crystal & case & method & remark & result \\
\hline
CHCHC(O)CHCC(a) → CCHC(O)CHCC(a) + H(a) on the Rh(211) facet & - & harmonic transition-state theory on rev-vdW-DF2 & this method missed its lab check on barriers & log10 of the forward rate constant in s⁻¹ (200 °C) 8.4; log10 of the forward rate constant in s⁻¹ (300 °C) 9.2; log10 of the forward rate constant in s⁻¹ (400 °C) 9.8; log10 of the backward rate constant in s⁻¹ (300 °C, per site at unit coverages) 5.8 \\
W_Ga with added H near the a-Al$_{2}$O$_{3}$/a-InGaZnO$_{4}$ interface & 2.4 Å deep in a-InGaZnO$_{4}$, measured from interface 1 & HSE06 & one site in one model; not checked against measurements & binding energy (positive if bound) relative to a free H atom (Fermi level at the VBM of amorphous InGaZnO4) 5.50 eV; binding energy (positive if bound) relative to a free H atom (Fermi level at mid-gap of amorphous InGaZnO4) 4.19 eV; binding energy (positive if bound) relative to a free H atom (Fermi level at the CBM of amorphous InGaZnO4) 2.88 eV \\
neutral Ne atom interacting with a neutral Mg atom in vacuum & head-on approach along the lowest potential curve found, at the stated c.m. energy & scalar-relativistic r2SCAN & not checked against measurements & distance of closest approach (at 1 eV) 1.875 Å; distance of closest approach (at 3 eV) 1.523 Å; distance of closest approach (at 10 eV) 1.242 Å; distance of closest approach (at 30 eV) 1.018 Å; distance of closest approach (at 100 eV) 0.777 Å; distance of closest approach (at 300 eV) 0.515 Å \\
bare AlN(10-10) & surface N atom (bonded to 4 Al; 0.1 Å below the adsorbate-free surface's top heavy atom; one of 2 alike) beside reacted WF6 (split into F4W (on Al and N) and 2 × F (on Al)), coverage 1.08 per nm² & PBEsol ΔSCF on r2SCAN+rVV10 geometries & its lab check passed, but had no case like this; other products may be lower & core-level N 1s binding energy (from the vacuum level of the adsorbate-free surface, calibrated to one measured line) 401.19 eV; core-level N 1s binding-energy shift (relative to the substrate's own line) -0.16 eV \\
amorphous Si3N4 with 4.3 NH2 and 4.3 NH per nm² & reaction N-H* + MoO2Cl2 → N-MoO2Cl* + HCl at a full inhibitor layer of acetylacetone (enol) (bound by Hacac + NH2* → C5H7O2* + NH3; 3.4 per nm²), less one molecule per cell,, 1.16 nm² cell, gas at 10 Pa & transition-state theory on optB88-vdW//r2SCAN+rVV10 & not checked against measurements; its edge-sharing tetrahedra may be unusually reactive; one patch of a glass that a learned potential made; the slab has a lower form; with estimated vibrations & Arrhenius activation energy of the reaction from the adsorbed state (400 °C) 1.18 eV; log10 of the rate constant of the reaction from the adsorbed state in s⁻¹ (400 °C) 4.4; log10 of the reverse rate constant in s⁻¹ (400 °C) 11.6; log10 of the reaction probability per collision (400 °C) -6.2 \\
gaseous W(CO)2 & name: dicarbonyltungsten & ωB97M-V//ωB97X-D3(BJ) & a ground state's spin is unsure & change in the cation's energy on relaxing from the neutral's geometry -0.33 eV \\
diamond cubic Si & complex of a substitutional Zn atom and an interstitial Na atom ($\mathrm{Zn_{Si}}$–$\mathrm{Na_{i}}$), charge -1, atom: Na with 1 Zn at 2.46 Å and 9 Si at 2.54 to 2.81 Å, part of the defect & HSE06 ΔSCF on r2SCAN geometries & such values missed their lab check, which had only other elements; one k-point can split like atoms by about 0.3 eV & core-level Na 1s binding-energy shift (relative to interstitial Na at charge +1) -1.11 eV \\
F⁻-assisted hydrolysis of the Si–N bond in the silicon nitride cluster model Si(NHSiH$_{3}$)$_{2}$F-NHSiH$_{3}$ in aqueous solution & explicit solvation by 3 further H2O, 1 mol dm⁻³ etchant, by an associative mechanism & ωB97M-V/C-PCM//B3LYP-D4 & this method missed its lab check; the change with temperature is unreliable; ωB97M-V's Si-N barriers are far below those from measured etch rates & log10 of the Eyring rate per bond in s⁻¹ (80 °C, 1 mol/L of etchant) 1.9 \\
adsorbate-free Ir(111) & C atom (in CH3Al; bonded to 3 H and Al) of reacted AlHMe2 (split into CH3Al (on Ir), H (on Ir) and CH3 (on Ir)), areal coverage of 0.98 per square nanometer & r2SCAN ΔSCF on r2SCAN+rVV10 geometries & not checked against measurements; other products may be lower & core-level C 1s binding-energy shift (relative to C bonded to 3 H and Al in gaseous AlHMe2, after adding the adsorbate-free surface's work function) -0.88 eV; initial-state part of the C 1s shift (relative to C bonded to 3 H and Al in gaseous AlHMe2, after adding the adsorbate-free surface's work function) 1.09 eV; final-state (screening) part of the C 1s shift (relative to C bonded to 3 H and Al in gaseous AlHMe2, after adding the adsorbate-free surface's work function) -1.97 eV \\
the gas-phase dissociation IF5 → IF4 + F & - & B2GP-PLYP-D3(BJ)//ωB97X-D3(BJ) & not checked against measurements & bond dissociation energy at 0 K 3.68 eV \\
amorphous Al$_{2}$O$_{3}$ with 14.4 HCl nm⁻² adsorbed on the clean surface & 1.11 nm² supercell & r2SCAN+rVV10 & a rebuilt layer, which a real surface needn't reach; one patch of a glass that a learned potential made & mean Bader charge before the modification (lifted surface O bonded to 1 H of the added atoms) -1.72 e; mean Bader charge after the modification (lifted surface O bonded to 1 H of the added atoms) -1.54 e; mean length of the intact back bonds to Al before the modification (lifted surface O bonded to 1 H of the added atoms) 1.754 Å; mean length of the intact back bonds to Al after the modification (lifted surface O bonded to 1 H of the added atoms) 1.824 Å \\
bare C54-TiSi$_{2}$(001) slab & reaction Ru(dmpd)2 → Ru(dmpd)* + dmpd* (with further changes of bonds; Ru(dmpd)2 = bis(2,4-dimethylpentadienyl)ruthenium), surface cell area 1.57 nm², p = 10 Pa & transition-state theory on rev-vdW-DF2//r2SCAN+rVV10 & this method missed its lab check on sticking probabilities; a higher saddle may lie on the way; crowded by its periodic images; includes a rearrangement of the surface; other bonds change too; the adsorbed molecule has a nearly broken bond; the saddle may be that of another motion; the slab has a lower form; with estimated vibrations & log10 of the rate constant of the reaction from the adsorbed state in s⁻¹ (250 °C) -4.4 \\